DFT results

Within r2SCAN meta-GGA, a neutral iodine vacancy (5-fold site) in rubidium hexaiodopalladate (space group No. 87) (36 atoms/cell) is found to have a mean outward shift of the defect site's first shell of neighbours of 0.051 Å and a largest shift of a host atom of 0.221 Å. Within r2SCAN meta-GGA, a neutral vanadium vacancy (4-fold site) in Al₂Mn₂V₃ (space group No. 166) (28 atoms/cell) (remark: doubtful: the result may have an error that comes from the set-up or the analysis) is found to have a mean outward shift of the defect site's first shell of neighbours of -0.107 Å.